Within DFT-PBEsol, Au (Fm-3m) is found to have a mean density of states in a window of roughly ±0.2 eV centred on E_F of 0.285 states/eV per atom, an average Fermi velocity of 13.34 10⁵ m/s, a ħω_p (directional average) of 8.930 eV and a mean ρ_0 × λ over crystal directions of 8.359 10⁻¹⁶ Ω m². In experiments on it, the plasma energy is 9.06 eV (Drude fit to measured dielectric function).
Within hybrid DFT (HSE06), body-centered cubic wolfram (+1% uniaxial strain parallel to [111]) is found to have a mean density of states in a window of roughly ±0.2 eV centred on E_F of 0.300 states/eV per atom and an average Fermi velocity of 9.679 10⁵ m/s.
InBPSb (R3m) was studied in DFT-PBEsol, where its mean density of states in a window of roughly ±0.2 eV centred on E_F equals 0.251 states/eV per atom.
InHgBi2P2 (Pm) was studied in DFT-PBEsol, where its mean density of states in a window of roughly ±0.2 eV centred on E_F equals 0.389 states/eV per atom, its shear modulus (VRH average) equals 15.44 GPa, its Hill Young's modulus E_H equals 42.10 GPa, its VRH Poisson's ratio equals 0.363, its longitudinal sound speed in the polycrystalline material equals 2.837 km s⁻¹ and its transverse elastic wave velocity in the polycrystal equals 1.315 km s⁻¹.
ScPdIn (#63) was studied in DFT (r2SCAN), where its mean density of states in a window of roughly ±0.2 eV centred on E_F equals 0.468 states/eV per atom, its ħω_p (directional average) equals 4.923 eV and its mean ρ_0 × λ over crystal directions equals 13.53 10⁻¹⁶ Ω m².
Ta4Pd5Pt (#65) was studied in r2SCAN+rVV10, where its mean density of states in a window of roughly ±0.2 eV centred on E_F equals 0.624 states/eV per atom.
Within HISS, HfTiAuCu (#99) is found to have a mean density of states in a window of roughly ±0.2 eV centred on E_F of 0.384 states/eV per atom and an average Fermi velocity of 5.145 10⁵ m/s.
AgCuAl4 (P4/mmm) (on the lattice of AgCuGa4) was studied in LDA (VWN), where its mean density of states in a window of roughly ±0.2 eV centred on E_F equals 0.261 states/eV per atom.
Ta2V2WMn (#99) was studied in DFT (r2SCAN), where its mean density of states in a window of roughly ±0.2 eV centred on E_F equals 0.757 states/eV per atom.
Within DFT (r2SCAN), Lu4SnC2Bi (P-6m2) (on the lattice of Lu4SnC2Sb) is found to have a mean density of states in a window of roughly ±0.2 eV centred on E_F of 0.298 states/eV per atom.
VAu4 (#139) (+1.5% isotropic strain within the (001) plane) was studied in LDA (VWN), where its mean density of states in a window of roughly ±0.2 eV centred on E_F equals 0.661 states/eV per atom.
Nb2VRh (#123) (+3% isotropic strain within the (001) plane) was studied in SG4, where its mean density of states in a window of roughly ±0.2 eV centred on E_F equals 0.931 states/eV per atom, its average Fermi velocity equals 3.005 10⁵ m/s, its strain energy per atom equals 25.79 meV atom⁻¹ and its mean in-plane stress σ_∥ (positive = tensile) equals 8.820 GPa.
Within hybrid DFT (HSE06), Ti3Se (#63) is found to have a mean density of states in a window of roughly ±0.2 eV centred on E_F of 0.379 states/eV per atom.
Ge5Si2C (#156) (+1.5% strain along [11-20], no Poisson relaxation) was studied in WC, where its mean density of states in a window of roughly ±0.2 eV centred on E_F equals 0.081 states/eV per atom.
Within hybrid DFT (HSE06), ScTiPd2 (#123) is found to have a mean density of states in a window of roughly ±0.2 eV centred on E_F of 0.751 states/eV per atom and an average Fermi velocity of 4.338 10⁵ m/s.
CoCuIn3 (#156) (+3% (11-20) biaxial strain, out-of-plane dimension fixed) was studied in SCAN, where its mean density of states in a window of roughly ±0.2 eV centred on E_F equals 0.363 states/eV per atom.
A15 Ta3Sn (-1.5% strain along [111], no Poisson relaxation) was studied in DFT (r2SCAN), where its mean density of states in a window of roughly ±0.2 eV centred on E_F equals 1.092 states/eV per atom, its strain energy per atom equals 2.514 meV atom⁻¹ and its uniaxial stress (tension positive) equals -2.815 GPa.
Within r2SCAN+SOC, MgAg2Al2 (#12) is found to have a mean density of states in a window of roughly ±0.2 eV centred on E_F of 0.249 states/eV per atom.
SrIrZn2 (#160) (-4.5% (0001) biaxial strain, out-of-plane dimension fixed) was studied in HSE12s, where its mean density of states in a window of roughly ±0.2 eV centred on E_F equals 0.280 states/eV per atom, its average Fermi velocity equals 5.632 10⁵ m/s, its strain energy per atom equals 68.40 meV atom⁻¹ and its mean in-plane stress σ_∥ (positive = tensile) equals -11.58 GPa.
TaIrRhIn (#119) (in the ZrIrRhIn lattice) was studied in HSE12s, where its mean density of states in a window of roughly ±0.2 eV centred on E_F equals 0.243 states/eV per atom and its average Fermi velocity equals 3.209 10⁵ m/s.
SrNiGaGe2 (#107) was studied in DFT (r2SCAN), where its mean density of states in a window of roughly ±0.2 eV centred on E_F equals 0.309 states/eV per atom, its ħω_p (directional average) equals 4.357 eV, its intraband plasma frequency ω_p (E ∥ ab) equals 4.183 eV, its Drude plasma frequency for light polarized along c equals 4.687 eV, its mean ρ_0 × λ over crystal directions equals 18.83 10⁻¹⁶ Ω m² and its basal-plane ρλ equals 20.33 10⁻¹⁶ Ω m².
Ta8Cd (#139) was studied in r2SCAN+SOC, where its mean density of states in a window of roughly ±0.2 eV centred on E_F equals 0.849 states/eV per atom.
Ba2SrSc (#99) was studied in HISS, where its mean density of states in a window of roughly ±0.2 eV centred on E_F equals 1.127 states/eV per atom and its average Fermi velocity equals 2.007 10⁵ m/s.
WTiSi3C5 (#156) was studied in SCAN+rVV10 (remark: doubtful: the cell's symmetry or starting geometry may have kept it from a lower structure), where its mean density of states in a window of roughly ±0.2 eV centred on E_F equals 0.308 states/eV per atom.
Within DFT-PBEsol, Zr2Ag3 (#139) is found to have a mean density of states in a window of roughly ±0.2 eV centred on E_F of 0.998 states/eV per atom, a C11 of 126.1 GPa, a C12 of 134.0 GPa, a C13 of 115.3 GPa, a C33 of 152.6 GPa and a C44 of 55.29 GPa.
Hf2Ge (#140) (+4.5% uniaxial strain parallel to [100]) was studied in DFT-PBEsol (remark: doubtful), where its mean density of states in a window of roughly ±0.2 eV centred on E_F equals 0.372 states/eV per atom.
Zr3S5Te (P3m1) (+1.5% uniaxial strain along [11-20]) was studied in MN12-SX, where its mean density of states in a window of roughly ±0.2 eV centred on E_F equals 0.114 states/eV per atom.
Zr4CN (Cmmm) (+2% biaxial strain in the (010) plane) was studied in HSEsol, where its mean density of states in a window of roughly ±0.2 eV centred on E_F equals 0.436 states/eV per atom, its strain energy per atom equals 16.07 meV atom⁻¹ and its mean in-plane stress σ_∥ (positive = tensile) equals 7.622 GPa.
VCrO2 (#166) was studied in DFT (r2SCAN) (remark: not the ground state; doubtful: it relaxed to a cell whose proportions differ from the given one's by over 8%), where its mean density of states in a window of roughly ±0.2 eV centred on E_F equals 0.416 states/eV per atom, its average Fermi velocity equals 2.535 10⁵ m/s, its spin polarisation near the Fermi level equals 34.03 % and its largest local magnetic moment (spin contribution) equals 3.057 μ_B.
Within vdW-DF-cx, TiZrNi2 (#38) is found to have a mean density of states in a window of roughly ±0.2 eV centred on E_F of 0.755 states/eV per atom and an average Fermi velocity of 2.475 10⁵ m/s.
Ti3Zn2Ge (#123) was studied in AM05, where its mean density of states in a window of roughly ±0.2 eV centred on E_F equals 0.964 states/eV per atom and its largest local magnetic moment (spin contribution) equals 0.002 μ_B.
Within PBEsol+SOC, Mn2FeZn (P4/mmm) is found to have a mean density of states in a window of roughly ±0.2 eV centred on E_F of 0.900 states/eV per atom, a largest local magnetic moment (spin contribution) of 2.364 μ_B and a maximum absolute site-resolved orbital moment m_orb of 0.014 μ_B.